Computed values

Compound & Case & Theory & Result \\
\hline
pre-reaction complex of the gas-phase ligand exchange GaF3 + SiCl(CH3)3 → GaClF2 + SiF(CH3)3 & spin-zero state & ωB97X-D3(BJ) & Si-F distance (bond that the reaction forms) 3.38 Å; Si-F Mayer bond order (bond that the reaction forms) 0.00 \\
gas-phase ligand exchange SiF4 + Al(N(CH3)2)3 → SiF3N(CH3)2 + Al(N(CH3)2)2F & - & ωB97X-D3(BJ) & Si-F distance (reacting bond in the first reactant) 1.57 Å; Si-F Mayer bond order (reacting bond in the first reactant) 1.20; Hirshfeld charge on the Si in the first reactant 0.69 e; Al-N distance (reacting bond in the second reactant) 1.78 Å; Al-N Mayer bond order (reacting bond in the second reactant) 1.11; Hirshfeld charge on the Al in the second reactant 0.58 e \\
the product complex of the gas-phase ligand exchange RuF5 + SiCl4 → RuClF4 + SiCl3F & quartet & ωB97X-D3(BJ) & Si-F distance (bond that the reaction forms) 1.63 Å; Si-F Mayer bond order (bond that the reaction forms) 0.93 \\